First-principles data

In4AlP4Sb in Imm2; r2SCAN meta-GGA; longest distance from Al to its first shell of neighbours: 2.428 Å
Ti₂Co₃NiAl₁₀ in Amm2, uniaxial strain ε = +1.6% along [010]; r2SCAN meta-GGA; longest distance from Al to its first shell of neighbours: 2.972 Å; mean transverse strain: -0.338 %
In₂Ga₂AlSb₅ in C222₁, (001) biaxial strain, ε = -0.5%; r2SCAN meta-GGA; longest distance from Al to its first shell of neighbours: 2.674 Å
Zr3AlO in Cmcm, +1% biaxial strain in the (001) plane; r2SCAN meta-GGA; longest distance from Al to its first shell of neighbours: 2.927 Å; strain normal to the (001) plane: -0.760 %
Ti₄Mn₂Rh₄Au₂Al₃Ga in Fmm2, uniaxial strain ε = -1.5% along [010]; r2SCAN meta-GGA; longest distance from Al to its first shell of neighbours: 3.391 Å; mean transverse strain: 0.525 %
BaCaAl₄Se₄Te₄ in C222, uniaxial strain ε = +1.5% along [010]; r2SCAN meta-GGA; longest distance from Al to its first shell of neighbours: 2.657 Å; mean transverse strain: -0.304 %
Al₅As₄Sb in Imm2, (001) biaxial strain, ε = +1.2%; HSE06 hybrid DFT; longest distance from Al to its first shell of neighbours: 2.654 Å; strain normal to the (001) plane: -1.144 %
CoAl2SO8 in Cmmm; HSE06 hybrid DFT; longest distance from Al to its first shell of neighbours: 2.010 Å
Hf₄Fe₄Cu₂Rh₂AlIn₃ in Fmm2, (001) biaxial strain, ε = +1%; DFT (PBEsol); longest distance from Al to its first shell of neighbours: 2.641 Å; strain normal to the (001) plane: -1.235 %
AlIn₂Se₃ in P1, uniaxial strain ε = +2.4% along [010]; HSE06+D3; longest distance from Al to its first shell of neighbours: 2.694 Å; mean transverse strain: -0.589 %
In₃Al₂P₃Sb₂ in Imm2, uniaxial strain ε = -1% along [100]; r2SCAN meta-GGA; longest distance from Al to its first shell of neighbours: 2.636 Å; mean transverse strain: 0.270 %
ZnAl₂SnN₄ in Pm, (001) biaxial strain, ε = -1%; r2SCAN meta-GGA; longest distance from Al to its first shell of neighbours: 2.023 Å; strain normal to the (001) plane: 0.739 %
Ba₃GeAlSn₂ in Imm2, uniaxial strain ε = -3% along [100]; r2SCAN meta-GGA; longest distance from Al to its first shell of neighbours: 2.688 Å; mean transverse strain: 0.649 %
Ag2CuAl5 in Cmmm; r2SCAN meta-GGA; longest distance from Al to its first shell of neighbours: 2.876 Å
In3Al3Se2Te4 in Cm, +1% biaxial strain in the (001) plane; HSE06+D3; longest distance from Al to its first shell of neighbours: 2.725 Å; strain normal to the (001) plane: -0.366 %
YScAl₄N₆ in Pm, uniaxial strain ε = +1.2% along [001]; DFT (PBEsol); longest distance from Al to its first shell of neighbours: 2.220 Å; mean transverse strain: -0.182 %
Sc₈In₂AlGa in Imm2, (100) biaxial strain, ε = +1.5%; r2SCAN meta-GGA; longest distance from Al to its first shell of neighbours: 3.261 Å; strain normal to the (100) plane: -1.080 %
andalusite (Al₂SiO₅), at 4 GPa; r2SCAN meta-GGA; longest distance from Al to its first shell of neighbours: 2.036 Å; change in volume: -2.365 %
AlBNP in C2/m, at 10 GPa; r²SCAN+rVV10; longest distance from Al to its first shell of neighbours: 2.049 Å; change in volume: -7.543 %